Task: estimate the RPBE//rev-vdW-DF2 result for the reaction N2H4* + F* → NH2NH* + HF* on Mo(321) precovered with 10.8 F per nm² (1.11 nm² cell).
Answer: reverse Ea relative to isolated adsorbed products 0.75 eV